Simulation summary

HSE06 with spin-orbit coupling predicts that monoclinic Cu2CdGeTe2Se2 (No. 5) has a calculated band gap E_g of 0.7 eV. BEEF-vdW gives tetragonal LiZrGa2 (No. 123) (compare: mixture) a formation energy calculated with the BEEF-vdW functional of -0.457 eV per atom, a formation energy uncertainty from the BEEF-vdW ensemble of 0.070 eV per atom, a spread of ΔE = E − E(competing-phase mixture) of 21 meV atom⁻¹ and a share of ensemble functionals that energetically favor it over the mixture of competing phases of 30 %. r2SCAN predicts that the (10-10) facet of hexagonal SmPt2Zn3 (No. 191) (remark: on the SmZn side of (10−10), C next to Sm, H to Sm and Zn) has a r2SCAN activation energy for dissociation of adsorbed CH4 of 1.01 eV, a r2SCAN activation energy for CH4 dissociation from the gas phase of 0.834 eV and a r2SCAN transition-state energy for CH4 dissociation of 0.83 eV. r2SCAN predicts that a neutral vacancy on the Al sublattice in orthorhombic YAg7Al5 (No. 44) has a ΔM_tot per vacancy of 0.00 μB. HSE06 predicts that monoclinic MgCl6 (No. 12) has a calculated band gap E_g of 3.4 eV. HSE06 gives rutile germanium dioxide a magnetization M of 0.0 μB/atom. r2SCAN predicts that a neutral vacancy on the N sublattice in trigonal Sc2Hf3N4 (No. 164) has a ΔM_tot per vacancy of 0.53 μB. the study of a defect (r²SCAN+rVV10, against HSE06's band edges) predicts that an Ag self-interstitial in monoclinic Ag2HgGeTe2Se2 (No. 5) has a defect formation energy (DFE) with E_F at the center of the band gap, under defect-favoring growth conditions of 0.46 eV and a formation energy of the interstitial with the Fermi level at midgap, referenced to the pure element of 0.43 eV. r²SCAN+U predicts that triclinic Lu16Cu15CoO48 (No. 2) has a cell volume per atom of 11 Å³ per atom. r²SCAN+rVV10 predicts that orthorhombic Cu16Cd7FeSn8Te16S16 (No. 42) has a cell volume per atom of 25 Å³ per atom. r²SCANh gives orthorhombic Cr11Si24Sb (No. 22) a magnetization M of 0.0 μB/atom. r2SCAN gives the (010) facet of orthorhombic Ba2CoO4 (No. 62) a surface energy of 0.7 J/m^2. r²SCAN+rVV10 gives triclinic Hg8Cd7VTe8S8 (No. 1) an enthalpy of formation of -0.4 eV per atom. r²SCAN+rVV10 predicts that orthorhombic Ba3PdAs2 (No. 62) has a magnetization M of 0.0 μB/atom. r2SCAN gives CrB-type HfAl (Cmcm) a surface energy γ of the lowest-energy face in its most stable termination of 1.94 J/m^2 and a Φ (lowest-energy face, lowest-energy termination) of 3.93 eV. r2SCAN predicts that hexagonal MnFeAs (No. 189) has a volumetric mass density of 7.27 g/cm3, a formation energy ΔE_cp relative to the most competing phases of 89 meV atom⁻¹, an energy of cohesion of 3.79 eV per atom and a Fermi-level density of states of 0.40 per eV per atom. r2SCAN predicts that monoclinic Fe3CoGa (No. 8) has a magnetization M of 1.9 μB/atom. HSE06 gives rhombohedral LiSbF6 (lithium hexafluoroantimonate) (No. 148) a calculated smallest direct band-gap energy E_g,dir of 7.80 eV and a calculated band gap with SOC of 7.76 eV. r²SCAN+rVV10 gives orthorhombic AlSb3O6 (No. 36) a volumetric mass density of 5.36 g/cm3, a formation energy ΔE_cp relative to the most competing phases of 174 meV atom⁻¹ and an energy of cohesion of 4.68 eV per atom. r2SCAN predicts that tetragonal Sr3AlSbO7 (No. 107) has a volumetric mass density of 5.52 g/cm3, a formation energy ΔE_cp relative to the most competing phases of 50 meV atom⁻¹ and an energy of cohesion of 5.39 eV per atom. r²SCAN+U gives hexagonal Mg2Mn3O8 (No. 186) a highest magnetic moment on any atom of 2.61 μB, a μ_0M_s of 0.79 T and an E(lowest non-FM order) − E(FM) of 1 meV per magnetic atom. r²SCAN, against HSE06's band edges gives Ti replacing Nb in monoclinic LiNb3O8 (lithium triniobate) (No. 14) a depth of the donor charge transition level from the CBM of 3.36 eV, an energy of the defect's acceptor level (E_VBM = 0) of 1.28 eV, a distance of the deepest charge transition level from the closer band edge of 1.28 eV, a defect PL peak position of 2.14 eV and a classical carrier capture barrier ΔE_b of 0.79 eV. r²SCAN+rVV10 gives Sc6Te2Se (Pnma) a modulus of elasticity in shear of 47 GPa and a modulus of elasticity in tension of 117 GPa. PBEsol gives Sc2Mg (Cmcm) a bulk elastic modulus of 52 GPa. HSE06 predicts that tetragonal BaSn2P2 (No. 105) has a calculated band gap E_g of 1.4 eV. r²SCAN+rVV10 gives cubic V (vanadium) (No. 223) (ISPIN = 1) an enthalpy of formation of 0.0 eV per atom. HSE06 predicts that Al4GeC4 (P63mc) has an enthalpy of formation of 0.0 eV per atom. r²SCAN+rVV10 predicts that a neutral vacancy on the S sublattice in trigonal HgPt2S3 (No. 164) has a ΔM_tot per vacancy of 0.00 μB. r²SCAN+rVV10 gives the (001) surface of Pb7MgTi12O32 (Cm) a surface energy of 0.3 J/m^2. r2SCAN gives AuCu3-type uranium trialuminide a bulk elastic modulus of 88 GPa. r²SCAN+rVV10 gives the (103) facet of tetragonal LiRhGe4 (No. 140) a work function Φ of 4.0 eV. r2SCAN predicts that the (20-21) facet of NiAs-type PtSn has a surface energy of 1.2 J/m^2.